DFT results

[SevenNet-0 (machine-learned potential)] MnSb2 (space group Pa-3): formation energy from the elements = 0.0 eV/atom
[GGA-PBEsol] HfSc5Rh4In6 (space group Amm2): formation energy from the elements = -0.7 eV/atom
[SOGGA] Ru12Al2Ga (space group I4/m): formation energy from the elements = 0.0 eV/atom
[GGA-PBEsol] ScNiP (space group Pnma): formation energy from the elements = -1.3 eV/atom